First-principles data

RPBE at r2SCAN's lattice gives Si on In's site in bixbyite In2O3 (space group Ia-3) (charge +1, S6 symmetry, local vibrational mode: the highest of 3 found about its light atoms, mostly of atoms other than the defect's Si) (remark: its lab check passed, but had no case like this; further local modes may be missing) an ω_harm of 661 cm-1.
PBEsol at r2SCAN's lattice predicts that Mg on Si's site next to interstitial O in 4H-SiC (space group P63mc) (4H polytype, charge -2, C1 symmetry, local vibrational mode: the highest of 2 found about its light atoms, mainly a stretch of C-O) has an ω_harm of 1221 cm-1.
HSE06 at r2SCAN's lattice predicts that B on Ge's site in zinc-blende SiGe (space group F-43m) (an ordered alloy, charge -1, Td symmetry, local vibrational mode: the 2nd highest of 2, 3-fold degenerate, in a phonon gap) (remark: its lab check passed, but had no case like this) has an ω_harm (64-site cell, 1 k-point) of 293 cm-1.
r2SCAN+rVV10 predicts that the band of the antisymmetric deformation of CH3 bonded to Si (4 modes per cell) at the reacting site after the step O-H* + SiMe3Cl → O-SiMe2Cl* + CH4 on amorphous SiO2 slab bearing 4.1 OH per square nanometer of surface (slab model with a cell area of 1.5 nm²) (remark: such values missed their lab check in r2SCAN+rVV10; one small patch, and a learned potential made the glass; the product may have lower forms) has a harmonic freq. (intensity-weighted avg.) of 1439 cm-1 and a harmonic frequency with H replaced by D of 1037 cm-1.
HSE06 at r2SCAN's lattice gives a carbon interstitial defect in Si (elemental silicon) (charge 0, C2v symmetry, local vibrational mode: the 2nd highest of 2, mainly a stretch of Si-C) an ω_harm (64-site cell, 1 k-point) of 958 cm-1.
r2SCAN+rVV10 predicts that the band of the rock of CH3 bonded to N (mixed with the bend of OH bonded to two Al; the 2nd highest in wavenumber of 3 such; 2 modes per cell) at the reacting site after the step O-H* + SiMe2(NMe2)2 → O-SiMe2(NMe2)* + HNMe2 on OH-terminated α-Al2O3(0001) with 15.3 bridging OH nm⁻² (slab model with a cell area of 1.4 nm²) (remark: such values missed their lab check in r2SCAN+rVV10; the product may have lower forms) has a harmonic freq. (intensity-weighted avg.) of 1174 cm-1 and a harmonic frequency with H replaced by D of 908 cm-1.
PBEsol at r2SCAN's lattice predicts that Si on Hf's site next to a vacancy of Hf in monoclinic HfO2 (space group P21/c) (charge -4, C1 symmetry, local vibrational mode: the 2nd highest of 3, mainly a stretch of O-Si) (remark: its lab check passed, but had no case like this) has an ω_harm of 1011 cm-1.
ωB97X-D3(BJ) predicts that gaseous IrOI⁺ (doublet, cation of: iodooxoiridium) (remark: a ground state's spin is unsure) has a harmonic wavenumber of normal mode 1 of 3 in order of increasing frequency of 113 cm-1, a harmonic wavenumber of normal mode 2 of 3 in order of increasing frequency of 262 cm-1 and a harmonic wavenumber of normal mode 3 of 3 in order of increasing frequency of 1016 cm-1.